{"compound": "monoclinic ZrO2", "space_group": "P21/c", "system": "Nb_Zr-H_i complex", "method": "HSE06", "binding energy (positive if they attract) (Fermi level at the host's own trapped hole's level) [eV]": -0.11, "binding energy (positive if they attract) (Fermi level at mid-gap) [eV]": -0.11, "binding energy (positive if they attract) (Fermi level at the conduction band's bottom) [eV]": -0.07, "binding energy (positive if they attract) (between neutral defects) [eV]": 1.47}
{"compound": "K4Ti3S14 (20-1)", "space_group": "C2/c", "system": "half a plane of K2S4 termination above S, Ti, S, S, S, K, S, Ti, S, K, S, S, S, Ti, S, K2S4 and S", "method": "r2SCAN", "tensile surface stress averaged over directions [N/m]": 0.3}
{"compound": "MgAl2Se4", "space_group": "R-3m", "system": "Co_Mg defect, at the chemical potential limit most favorable to the defect", "method": "r2SCAN+rVV10 with HSE06 band edges", "formation energy with Fermi level at valence band top (charge +2) [eV]": -0.03, "formation energy with Fermi level at valence band top (charge +1) [eV]": -0.36, "formation energy with Fermi level at valence band top (charge 0) [eV]": 0.28, "formation energy with Fermi level at valence band top (charge -1) [eV]": 2.23}
{"compound": "zinc-blende GaAs", "system": "Al_i migration, singly positive", "method": "r2SCAN", "migration barrier (in all three dimensions) [eV]": 1.45}
{"compound": "BaPO3F (100)", "space_group": "P21/c", "system": "Ba termination above O, from the bulk band edges", "method": "HSE06", "electron affinity [eV]": -0.60}
{"compound": "AuInS", "space_group": "P21/c", "system": "Ba on Au's site", "method": "r2SCAN with HSE06 band edges", "remark": "further charges may be stable", "transition level above valence band (+1/0) [eV]": 1.37, "transition level below conduction band (+1/0) [eV]": 0.02}
{"compound": "Cu2MoSe4", "space_group": "P-42m", "system": "Mo_Se defect", "method": "r2SCAN+rVV10 with HSE06 band edges", "unpaired electrons (charge 0)": 2, "unpaired electrons (charge -1)": 1}
{"compound": "HfZrO4", "space_group": "Pc", "system": "Al_Zr-Ga_Hf complex, compositionally ordered alloy", "method": "HSE06", "remark": "the host may rearrange around Al_Zr–Ga_Hf(+1); the host may rearrange around Al_Zr–Ga_Hf(0)", "transition level above valence band (+1/0) [eV]": 0.81, "transition level below conduction band (+1/0) [eV]": 4.77}
{"compound": "HfO2", "space_group": "Pca21", "system": "F on O's site next to Mg on Hf's site", "method": "HSE06", "remark": "the host may rearrange around F_O–Mg_Hf(+2); a lower state of F_O–Mg_Hf(+2) may be missing; the host may rearrange around Mg_Hf(+1)", "binding energy (positive if they attract) (F_O(+1) + Mg_Hf(+1) → F_O–Mg_Hf(+2)) [eV]": 0.43}
{"compound": "Mg2SiO4", "space_group": "Cmc21", "system": "V_O defect, at (0, 0.29, 0.64), Wyckoff 4a", "method": "r2SCAN with HSE06 band edges", "remark": "further charges may be stable", "zero phonon line (hole capture at charge +1) [eV]": 3.79, "relaxation energy (hole capture at charge +1) [eV]": 1.75, "mean phonon energy (hole capture at charge +1) [meV]": 69, "lower bound on the Huang Rhys factor (hole capture at charge +1)": 25.3, "classical barrier to nonradiative capture (hole capture at charge +1) [eV]": 0.59, "emission peak if radiative (hole capture at charge +1) [eV]": 2.04}
{"compound": "Ba2La2ZnW2O12 (10-17)", "space_group": "R-3", "system": "O termination above O, O and O, from the bulk band edges", "method": "HSE06", "electron affinity [eV]": 2.63}
{"compound": "Al2SbAs", "space_group": "P-4m2", "system": "O_As defect, at the chemical potential limit most favorable to the defect", "method": "r2SCAN+rVV10 with HSE06 band edges", "remark": "further charges may be stable", "formation energy with Fermi level in mid gap [eV]": 3.13}